First-principles data

1. single Ag adatom on single-layer MoS₂ with its in-plane lattice constant expanded by 3% in both directions: transition-state theory on PBEsol with r²SCAN+rVV10's prefactor (remark: the same calculation in r2SCAN+rVV10 missed its lab check on barriers; only a scale, as the barrier is under 3 kT) rate constant k_hop(100 °C) per path, easiest direction 1.2e+11 s⁻¹, rate constant k_hop(250 °C) per path, easiest direction 2.4e+11 s⁻¹, rate constant k_hop(400 °C) per path, easiest direction 3.5e+11 s⁻¹
2. sodium adatom on iridium (100): transition-state theory on PBEsol with r²SCAN+rVV10's prefactor (remark: the same calculation in r2SCAN+rVV10 missed its lab check on barriers) rate constant k_hop(25 °C) per path, easiest direction 1.1e+10 s⁻¹, rate constant k_hop(100 °C) per path, easiest direction 3.3e+10 s⁻¹, rate constant k_hop(250 °C) per path, easiest direction 1.1e+11 s⁻¹
3. single adsorbed molybdenum atom on (111)-oriented silver strained 1.5% in biaxial tension: transition-state theory on PBEsol with r²SCAN+rVV10's prefactor (remark: not checked against measurements; only a scale, as the barrier is under 3 kT) rate constant k_hop(25 °C) per path, easiest direction 2.8e+11 s⁻¹, rate constant k_hop(100 °C) per path, easiest direction 3.8e+11 s⁻¹, rate constant k_hop(250 °C) per path, easiest direction 5.2e+11 s⁻¹, rate constant k_hop(400 °C) per path, easiest direction 6.3e+11 s⁻¹
4. W adatom on Ag(2 ML)/W(110), pseudomorphic: transition-state theory on r²SCAN+rVV10 (remark: not checked against measurements; a lower site may have been missed; the adatom is metastable, as it's lower once it enters or rearranges the surface; a lower route may have been missed; the added element's arrangement is assumed) rate constant k_hop(25 °C) per path, easiest direction 4.6e+06 s⁻¹, rate constant k_hop(100 °C) per path, easiest direction 6.2e+07 s⁻¹, rate constant k_hop(250 °C) per path, easiest direction 1.2e+09 s⁻¹, rate constant k_hop(400 °C) per path, easiest direction 6.2e+09 s⁻¹